DFT results

Calculations on a W monomer on Nb(110) with r²SCAN+rVV10 yield a nearest Nb neighbor distance in the transition-state geometry of the most favorable hop of 2.39 Å, an adatom height at the transition state of the easiest hop, relative to the clean surface's outermost atom of 1.75 Å, a Bader charge at the transition state of the lowest-barrier hop of -0.58 e and an adatom spin moment magnitude (Hirshfeld) at the lowest-barrier hopping saddle point of 0.00 Bohr magnetons.